DFT results

Compound, Case, Method, Remark, Result
a-InGaZnO4 at a low density of 5.53 g/cm³, "Zn atom (bonded to 4 O; 3.90 Å from the defect) at an O vacancy holding one H (charge -1; as H on metal; the missing O was bonded to 1 Ga and 2 Zn; nearest metals Zn at 1.8 Å, Zn at 2.5 Å, Ga at 2.7 Å, Zn at 3.4 Å and Ga at 3.8 Å)", LAK on r²SCAN geometries, "such values missed their lab check; a learned potential made the glass; metals trap two of the electrons, and in HSE06 such forms are almost never as stable as charge +1", ⁶⁷Zn NMR quadrupolar coupling parameter C_Q -18.7 MHz
non-crystalline In–Ga–Zn oxide with [In]:[Ga]:[Zn] = 1:3:6, "Zn atom (bonded to 4 O; 3.28 Å from the defect) at an O vacancy (charge 0; the missing O was bonded to 1 Ga and 3 Zn; nearest metals Ga at 1.6 Å, Zn at 1.6 Å, Zn at 1.9 Å, Zn at 2.5 Å and Zn at 3.3 Å)", DFT-r2SCAN, such values missed their lab check; a learned potential made the glass, ⁶⁷Zn NMR quadrupolar coupling parameter C_Q -13.9 MHz; EFG asymmetry parameter η 0.62